* C16H28N2O5 [P1]: r2SCAN+rVV10 DOS effective mass m_d* of the conduction band 8.9 m₀, effective conduction band density of states (300 K) 6.6e+20 per cm³, gap to the next-higher conduction band 0.63 eV, hole density-of-states effective mass 19 m₀, VB effective density of states at 300 K 2.1e+21 per cm³, ΔE(VB1–VB2) 0.45 eV
* Cs3(B12H12)Cl [R-3m]: r2SCAN meta-GGA DOS effective mass m_d* of the conduction band 0.44 m₀, effective conduction band density of states (300 K) 7.2e+18 per cm³, gap to the next-higher conduction band 0.36 eV, hole eff. mass 3.7 m₀, hole density-of-states effective mass 14 m₀, VB effective density of states at 300 K 1.3e+21 per cm³